Calculated properties

Crystal & Symmetry & System & Functional & Remark & Result \\
\hline
O vacancy near the interface of Hf0.5Zr0.5O2 on SiO2 on Si(001) & - & 4.6 Å into the amorphous Hf0.5Zr0.5O2 from interface 2, the first interface of SiO2 with Hf0.5Zr0.5O2, at a site bonded to 2 Hf + 1 Zr & DFT-r2SCAN & one site in one model; one charge is only metastable; the glass itself may hold the carrier; a nearby site is lower; a lower state of another sort isn't counted; not converged with the cell's size; the same calculation in HSE06 missed its lab check & transition level above valence band of Si (+1/0) 0.97 eV \\
ferroelectric orthorhombic HfO2 & - & Y-La pair (Y_Hf–La_Hf), defect charge -1, electron spin 1/2, point symmetry ~C1 & DD-PBE0 on HSE06 geometries & this charge is never the stable one; the electron may be partly the host's own & net spin on all the Hf atoms -0.01 electrons; net spin on all the La atoms 0.04 electrons; net spin on all the O atoms 0.98 electrons; net spin on all the Y atoms -0.01 electrons \\
one B atom on free-standing monolayer h-BN with a 21.8° tilt boundary of pentagons and heptagons, with B-B bonds & - & the relaxed defect's two sides differ, and one is called the upper & HSE06-D3(BJ) on r²SCAN+rVV10 geometries & r2SCAN+rVV10 missed the one such barrier measured; bonds of the sheet break open; the top is no saddle, but the path's highest minimum; changing places with one of the sheet's atoms may be far easier; partly strain, at r2SCAN+rVV10's lattice constant & energy relative to the free atom (at the transition state for passing through) -2.11 eV; energy relative to an adatom on the pristine sheet (at the transition state for passing through) -1.51 eV \\
β-Ga2O3 & - & Mg-Mg pair (Mg_Ga–Mg_Ga), charge +1, spin 3/2, on the Ga site with 6 O at a mean 2.00 Å and the Ga site with 6 O at a mean 2.00 Å, about C1 symmetry, nucleus: Mg with 6 O at 2.01 to 2.15 Å, part of the defect, 3.58 Å from the atom with the most spin & DD-PBE0 on HSE06 geometries & - & quadrupole coupling eQVzz/h of ²⁵Mg -4.75 MHz; net spin on the atom (in its Voronoi cell) -0.003 electrons \\
surface step Rh(CH2CHCH2)(CO)2* + O* → Rh(CO)2* + CH2CHCH2O* on the (111) face of rhodium & - & - & harmonic transition-state theory on r²SCAN+rVV10//rev-vdW-DF2 & the same calculation in rev-vdW-DF2 missed its lab check on barriers; a ligand is bound by another atom than usual; the saddle is only one stage's, and another may be higher; DFT didn't follow the whole path; the slab's lower magnetic state isn't used & log10 of the backward rate constant in s⁻¹ (300 °C, per site at unit coverages) 3.3 \\
a free-standing (-111) film of 6 cation layers cut from monoclinic (P21/c) ZrO2 & - & bare, doped with 1 Ca for Zr and 1 O vacancy per 44 Å² cell, dopants in the second cation layer & one-shot HSE06 on r²SCAN+rVV10 orbitals and geometries & the same calculation in r2SCAN+rVV10 missed its lab check; includes a move of the O vacancy to the surface & segregation energy from the film's middle (negative if favorable) -0.947 eV per Ca \\
O vacancy in the interfacial region of orthorhombic HfO2(100) on amorphous Al2O3 & - & 5.9 Å from interface 1 on the orthorhombic HfO2 side, site coordinated by 3 Hf & DFT-HSE06 & one site in one model; a metastable level; this method missed its lab check & transition level above valence band of amorphous Al2O3 (0/-1) 5.04 eV; transition level below conduction band of amorphous Al2O3 (0/-1) 0.40 eV; transition level above valence band of orthorhombic HfO2 (-1/-2) 5.14 eV; transition level below conduction band of orthorhombic HfO2 (-1/-2) 0.90 eV; transition level above valence band of amorphous Al2O3 (-1/-2) 4.87 eV; transition level below conduction band of amorphous Al2O3 (-1/-2) 0.57 eV \\
polar orthorhombic (Pca21) Hf0.25Zr0.75O2 with La on 6.25% of the cation sites and compensating vacancies on 1.56% of the O sites & - & stress-free, one quasi-random Zr23Hf7La2O63 cell & DFT-PBEsol & not checked against measurements & mean optical permittivity 5.38 \\
N2H4* on PhEt-covered Mo(321) (1.2 PhEt nm⁻²) & - & 1.67 nm² cell, PhEt: ethylbenzene & optB88-vdW//rev-vdW-DF2 & the same calculation in rev-vdW-DF2 missed its lab check on clean surfaces & adsorption energy (negative if bound) -1.74 eV \\
amorphous indium-gallium oxide (1:1 In:Ga) & - & Ga atom (bonded to 6 O; 3.48 Å from the defect) at interstitial H (charge -1; as H on metal; nearest metals In at 1.8 Å, In at 2.1 Å, In at 3.1 Å, Ga at 3.3 Å and Ga at 3.3 Å) & LAK on r²SCAN geometries & such values missed their lab check; a learned potential made the glass; usually not the lowest form at this charge; includes a lasting rearrangement of the glass & quadrupole coupling C_Q of ⁷¹Ga -16.4 MHz \\
cubic Sc2O3 & - & F-on-O substitution, total magnetic moment 0 μB for q = +1 and 1 μB for q = 0 & DFT-HSE06 & from an extrapolated curve; such values missed their lab check & relaxation energy (charge 0, from the geometry of charge +1) 1.17 eV; Huang Rhys factor (charge 0, from the geometry of charge +1) 25 \\
initially clean Al(100) with 3.1 F atoms added per nm² & - & recoil ejection of AlF from the surface, one run with AlF recoiling as a unit at an initial 8.665 eV along the outward normal, bound to the surface by 3 Al–F bonds, its Al starting 1.62 Å below the uppermost atom, 1.27 nm² supercell at 0 K & r²SCAN molecular dynamics & - & angle of its flight from the normal (as the AlF3 comes clear) 44 degrees; kinetic energy of its lateral motion (as the AlF3 comes clear) 0.10 eV; kinetic energy of its rotation and vibration (as the AlF3 comes clear) 0.28 eV; kinetic energy of the slab (as the AlF3 comes clear) 2.19 eV; largest displacement in the slab (as the AlF3 comes clear) 1.60 Å \\
an As vacancy near the interface of Al2O3 on In-terminated InAs(001) & - & 2.0 Å into the InAs from interface 1, the upper cation-terminated (001) face of InAs against Al2O3 & TASK & one site in one model; a metastable level in HSE06; includes a wider rearrangement of the stack; the defect moves or rebonds away from this site; the same calculation in HSE06 missed its lab check & transition level above valence band of InAs (+3/+2) 0.27 eV \\
TaAl3 & No. 139 & D022 structure, loaded in constant isotropic tension of 2 GPa & DFT-r2SCAN & - & lattice constant a 3.851 Å; lattice constant c 8.538 Å \\
amorphous Si2N2O with 1.7 NH2, 3.4 OH and 3.4 NH per nm² & - & etch step (*N)(*O)2Si(NH2) + HF(g) → (*N)(*O)SiF(NH2) + *OH (HF breaking the Si-O back bond, with a neighbouring group of the surface as the proton's relay), at the Si that starts bonded to O at 1.63, O at 1.64, N at 1.71 and N at 1.72 Å, whose 1.63 Å bond breaks, 1.18 nm² cell & transition-state theory on HSE06-D3(BJ)//r²SCAN+rVV10 & r2SCAN+rVV10 missed its lab check on barriers; its edge-sharing tetrahedra may be unusually reactive; one patch of a glass that a learned potential made; one site of one small amorphous model; the surface is metastable, as it has a lower form & log10 of the rate of crossing the barrier in s⁻¹ (from the gas at 1 Torr, per free site, 250 °C) -7.9; log10 of the rate of crossing the barrier in s⁻¹ (from the gas at 1 Torr, per free site, 600 °C) -3.9; log10 of the rate constant of crossing the barrier in s⁻¹ (from the adsorbed state, 25 °C) -19.4; log10 of the rate constant of crossing the barrier in s⁻¹ (from the adsorbed state, 250 °C) -5.4; log10 of the rate constant of crossing the barrier in s⁻¹ (from the adsorbed state, 600 °C) 2.1 \\
SiO2/Si0.75Ge0.25(001) strained to Si & - & Si dangling bond (backed by two Si and one Ge, a centre of the Pb family) with N in place of the Si near the interface, at a depth of 0.9 Å in the Si0.75Ge0.25 from interface 1 & DFT-HSE06 & one site in one model & net spin moment (charge state 0) 0.00 μB; length of the N atom's shortest bond, to Si (charge state 0) 1.739 Å; intrinsic atomic orbital (IAO) charge of the N atom (charge state 0) -0.98 e \\
prereaction complex for the insertion Al(CH3)2Cl(g) + GeH2(g) → Al(GeH2CH3)(CH3)Cl(g) & - & singlet state & r²SCAN-D4//ωB97X-D3(BJ) & not checked against measurements & enthalpy at 298 K relative to the separated reactants -127.4 kJ/mol \\
bare (0001)-oriented titanium surface & - & C atom (in C2H3O; bonded to 3 H and C) of reacted acetic acid (split into C2H3O (on Ti) and OH (on Ti)), adsorbed at an areal density of 0.84/nm² & r²SCAN ΔSCF on r²SCAN+rVV10 geometries & not checked against measurements; other products may be lower & core-level C 1s binding-energy shift (relative to C bonded to 3 H and C in gaseous AcOH, after adding the adsorbate-free surface's work function) -2.00 eV; initial-state part of the C 1s shift (relative to C bonded to 3 H and C in gaseous AcOH, after adding the adsorbate-free surface's work function) 0.71 eV; final-state (screening) part of the C 1s shift (relative to C bonded to 3 H and C in gaseous AcOH, after adding the adsorbate-free surface's work function) -2.71 eV \\
hydroxylated (-111) surface of monoclinic ZrO2 with 4.5 bridging OH groups per nm² & - & I atom (bonded to Si) of intact adsorbed SiH2I2, adsorbed at an areal density of 0.75/nm² & PBEsol ΔSCF on r²SCAN+rVV10 geometries & not checked against measurements; at best metastable, as a reacted form is lower; a bond of the surface opens & core-level I 3d5/2 binding-energy shift (relative to I bonded to Si in gaseous SiH2I2) -3.28 eV \\
SiF3–NHSi(CH3)3 + H3O⁺(aq) (Si–N acid hydrolysis, SiCN cluster model) & - & 3 additional explicit water molecules, 1 M etchant, associative mechanism & ωB97M-V/SMD//B3LYP-D4 & this method missed its lab check; probably too high, as the hydronium must stay beside the bond & electronic energy of the third intermediate relative to the separated reactants (adduct) -85.7 kJ/mol; electronic energy of the fourth transition state relative to the separated reactants (Si-N breaks and H transfer) -32.1 kJ/mol; electronic energy of the product complex relative to the separated reactants -119.0 kJ/mol \\
amorphous gallium-zinc oxide (1:2 Ga:Zn) & - & Ga atom (with a share of the trapped electrons; neighbours O at 1.89, 1.90 and 1.95 Å; nearest metal Zn at 2.34 Å; 1.94 Å from the defect) at an O vacancy (charge 0; the missing O was bonded to 2 Ga and 1 Zn; nearest metals Zn at 1.5 Å, Ga at 1.9 Å, Ga at 2.4 Å, Ga at 2.9 Å and Zn at 3.2 Å) & r²SCAN ΔSCF & not checked against measurements; a learned potential made the glass; includes a lasting rearrangement of the glass & core-level Ga 2p binding-energy shift (relative to its element's mean in the defect-free film) -0.97 eV \\
BiSbTe3 & No. 10 & Ti-on-Bi substitution, ordered alloy & r²SCAN+rVV10 & - & unpaired electrons (charge +1) 0.0; unpaired electrons (charge 0) 1; local moment on the Ti atom (charge 0, in its PAW sphere) 0.92 μB \\
the reaction AlH3(N(CH3)3)* → AlH2(N(CH3)3)* + H* on Al/Ni-terminated NiAl(110) precovered with 3.0 (EtCp) per nm² & - & 1.64 nm² cell & harmonic transition-state theory on rev-vdW-DF2 & this method missed its lab check on clean surfaces' barriers; any barrier to entering the layer is left out; may be too fast, as any rise to the separated fragments isn't counted & log10 of the reaction probability per collision from the gas (300 °C, if the layer doesn't block it) 0.0 \\
Cu & No. 225 & Ti-F complex formed by replacing two Cu atoms with one Ti and one F, d = 4.43 Å vs 4.37 Å on the ideal lattice, 1 host neighbor in common, 108-site cell & RPBE on rescaled r²SCAN geometries & the same calculation in r2SCAN missed its lab check on indium's pairs in Cu and Ag & binding energy (positive if they attract) 0.061 eV \\
fivefold-coordinated site on the α-AlF3 (01-12) surface & - & ligand transfer F* + SiBr4 → Br* + SiFBr3, which hands Br to a top Al atom (originally bonded to 5 F), A = 1.92 nm² per surface cell & transition-state theory on r²SCAN+rVV10 & this method missed its lab check on barriers; the products lie above the transition state & log10 of the rate of crossing the barrier in s⁻¹ (from the gas at 1 Torr, per free site, 250 °C) 4.0; log10 of the rate of crossing the barrier in s⁻¹ (from the gas at 1 Torr, per free site, 350 °C) 3.4; log10 of the rate constant of crossing the barrier in s⁻¹ (from the adsorbed state, 150 °C) 9.8; log10 of the rate constant of crossing the barrier in s⁻¹ (from the adsorbed state, 250 °C) 10.4; log10 of the rate constant of crossing the barrier in s⁻¹ (from the adsorbed state, 350 °C) 10.7 \\
gaseous LaCp2(SH)⁻ & - & doublet, anion of: bis(cyclopentadienyl)(sulfanyl)lanthanum & ωB97X-D3(BJ) & - & zero-point energy 4.771 eV \\
an antiparallel bilayer of GaSe-type AlSe on SnS2 in AbC AccA stacking & - & sites lettered from the bottom, anions in capitals, strained to a common lattice & optB86b-vdW & not checked against measurements & computed band gap 0.69 eV \\
amorphous indium-gallium oxide (2:1 In:Ga) & - & Ga atom (bonded to 5 O at 1.84 to 2.03 Å), melt-quench model no. 3, without defects & DFT-r2SCAN & such values missed their lab check; a learned potential made the glass & quadrupole coupling C_Q of ⁷¹Ga -16.6 MHz; field-gradient asymmetry η 0.48 \\
NH2- and H-covered (10-10) face of GaN (one NH2 on each topmost gallium, one H on each topmost nitrogen) & - & etch step *Ga + *NH + HF(g) + H2O(g) → *Ga-F + *NH-H + H2O(g) (HF splitting its H-F bond over Ga and NH, with H2O as the proton's relay), 0.99 nm² slab model & r²SCAN+rVV10 & - & highest occupied level of the slab (after the step, with any gaseous product gone, relative to vacuum) -5.41 eV; lowest unoccupied level of the slab (after the step, with any gaseous product gone, relative to vacuum) -2.88 eV; change in the cell's outward dipole (after the step, with any gaseous product gone, from the surface before the step) -0.18 e Å \\
bare W(110) facet & - & reaction Cl* + AlMe2* → AlMe2Cl (ligand's removal by a reducing agent's fragment; following AlMe2Cl → AlMe2* + Cl*; the grafted Al is bonded to four W of the surface), lateral cell area of 1.13 nm² & r²SCAN+rVV10 & the starting surface has a lower form & lower bound on the transition state's imaginary frequency 37 cm-1 \\
bare Ni(111) & - & ordered monolayer of the thiol C10H5F17S (R-SH → RS* + ½ H2, R = 1H,1H,2H,2H-perfluorodecyl) & optB88-vdW on rev-vdW-DF2 geometries & this kind of calculation missed its lab check & packing density with the lowest energy per molecule (out of 2.4, 2.75 and 3.21) 3.21 molecules/nm² \\
TaN & No. 225 & freestanding [110]-oriented nanowire, 1.02 nm in diameter,, 24 atoms per unit cell, composition Ta12N12 & PBEsol on rescaled r²SCAN geometries & this method missed its lab check on elements' work functions & work function 4.17 eV \\